DFT results

| crystal | space group | system | experimental value | functional | remark | result |
|---|---|---|---|---|---|---|
| zinc blende ZnS (1 1 0) | - | 7.6 Å thick layer | bulk ZnS (zincblende, F-43m): band gap 3.68 eV (300 K) | DFT-HSE06 | - | calculated direct gap E_g,dir 3.723 eV |
| Ta2NbN3 | - | (10-10)-oriented slab, film thickness ~9 Å, plane indexed on the ordered lattice, C replacing the outermost N atoms | - | DFT-PBEsol | - | work function φ 4.69 eV |
| Na2SiO3 | Cmc2_1, #36 | - | formation enthalpy -363 kcal/mol (298 K) | MACE-MPA-0 (machine-learned potential) | - | enthalpy of formation -2.49 eV/atom |
| Fe3Pt3Pd2Ni4 | Pmm2, #25 | - | - | WC | - | electronic density of states near the Fermi level (within about 0.4 eV) 0.964 states/eV per atom; spin polarization around the Fermi energy -50.26 %; largest single-site spin moment (m_max) 3.143 μ_B |
| ThHg2 | P6_3/mmc, #194 | - | - | PET-OMat-S (machine-learned potential) | - | enthalpy of formation -0.27 eV/atom |
| BiSeBr | Pnma, #62 | neutral H interstitial, relative to the pure elements, supercell of 24 atoms | - | PBE+D3 | doubtful: it includes the strain energy of another functional's geometry | energy of formation 1.26 eV |
| FeCoPtNi | Cm, #8 | - | - | PET-OMat-S (machine-learned potential) | - | enthalpy of formation -0.08 eV/atom |
| FeCoNi | I4mm | (110) surface, 8.7 Å film | - | DFT-PBEsol | - | electronic density of states near the Fermi level (within about 0.2 eV) 1.143 states/eV per atom; spin polarization around the Fermi energy -65.33 %; largest single-site spin moment (m_max) 2.890 μ_B |
| LaYAl2O6 | R32, #155 | substitutional Si on the Al site, on 1 of 8 sublattice sites | - | DFT-PBEsol | - | substitutional energy 3.29 eV |
| NaBiCl4 | C2/m, #12 | - | - | DFT-r2SCAN | doubtful: it includes the strain energy of another functional's geometry | enthalpy of formation -1.44 eV/atom |
| Cs2GeF6 (1 1 0) | Fm-3m, #225 | 13.0 Å thick layer | - | DFT-PBEsol | - | E_vac − E_CBM 2.16 eV |
| ordered GeTe0.25Se0.75 | R3m, #160 | - | - | DFT-PBE | - | electron effective mass m* 0.31 mₑ |
| CuSn4 | Ccce | (110) surface, 8.3 Å film | - | WC | - | work function φ 4.00 eV |
| W2Mo2Te5SSe2 | Cm, #8 | neutral F interstitial, relative to the pure elements, supercell of 24 atoms | - | PET-MAD-S 1.6 (machine-learned potential) | doubtful: it includes the strain energy of another functional's geometry | energy of formation -1.70 eV |
| YSc2AlN4 | P2/m, #10 | neutral Y on the Sc site (site 1 of 2), relative to the pure elements, supercell of 32 atoms | - | SevenNet-l3i5+D3(BJ) (machine-learned potential) | doubtful: the cell's symmetry or starting geometry may have kept it from a lower structure | energy of formation 1.40 eV |
| ordered AlP0.5Sb0.5 | P-4m2, #115 | - | - | r2SCAN+D3(BJ) | - | volume per atom 24.3 Å³/atom |